Computed values

Calculations on Ag6InSn2 (space group C2/m) with DFT (PBEsol) (remark: doubtful) yield a volume of 19.9 Å^3/atom. Calculations on YRu2Cd3 (space group P6/mmm) (at 10 GPa) with SG4 yield an electronic density of states near the Fermi level (within about 0.2 eV) of 0.907 states/eV per atom.